DFT results

crystal  space group  functional  formation enthalpy [eV per atom]
LaCo3O6  Cmcm  DFT-r2SCAN  -1.96
Mg7Ge2Bi2  R-3m  DFT-HSE06  -0.32